{"formula": "monoclinic Rb5Sb2P2 (001) surface", "sg": "C2/m", "xc": "r2SCAN meta-GGA", "ionization energy [eV]": 1.92}
{"formula": "monoclinic InGe3C3N (010) surface", "sg": "Pm", "xc": "r2SCAN meta-GGA", "ionization energy [eV]": 4.83}
{"formula": "orthorhombic EuGd2Te4 (100) surface", "sg": "Pnma", "xc": "r2SCAN meta-GGA", "ionization energy [eV]": 3.89}
{"formula": "edgarbaileyite (Hg6Si2O7)", "case": "(010) slab", "xc": "r2SCAN meta-GGA", "ionization energy [eV]": 5.86}
{"formula": "orthorhombic SrGa2Se2S2 (112) surface", "sg": "Fddd", "xc": "r2SCAN+rVV10", "ionization energy [eV]": 5.62}
{"formula": "cubic Cs2AgNdBr6 (111) surface", "sg": "Fm-3m", "xc": "r2SCAN+rVV10", "remark": "4f levels left out", "ionization energy [eV]": 6.15}
{"formula": "rhombohedral LuAl(BO3)2 (10-14) surface", "sg": "R-3", "xc": "r2SCAN meta-GGA", "ionization energy [eV]": 7.03}
{"formula": "monoclinic Ba2YF7 (11-1) surface", "sg": "C2/c", "xc": "r2SCAN meta-GGA", "ionization energy [eV]": 7.51}
{"formula": "tetradymite-type Sb2Te2Se (0001) surface", "sg": "R-3m", "xc": "r2SCAN+rVV10", "ionization energy [eV]": 4.98}
{"formula": "tetragonal Cd3MnTe4 (102) surface", "sg": "I-42m", "xc": "r2SCAN meta-GGA", "ionization energy [eV]": 5.53}
{"formula": "hexagonal La2O3", "sg": "P-3m1", "case": "(01-11) surface", "xc": "r2SCAN+rVV10", "ionization energy [eV]": 5.05}
{"formula": "β-Ca2SiO4 (100) surface", "xc": "r2SCAN meta-GGA", "ionization energy [eV]": 6.10}